ωB97M-V//ωB97X-D3(BJ) run on gaseous SbH2(OSiMe3), name: dihydrido(trimethylsiloxo)antimony finished: Sb 5p contribution to the orbital from which the electron is removed in vertical ionisation = 46 %, H 1s contribution to the orbital from which the electron is removed in vertical ionisation = 17 %, O 2p contribution to the orbital from which the electron is removed in vertical ionisation = 15 %, Sb 5s contribution to the orbital from which the electron is removed in vertical ionisation = 14 %, C 2p contribution to the orbital from which the electron is removed in vertical ionisation = 4 %, rms radius of the hole orbital for vertical ionization = 1.9 Å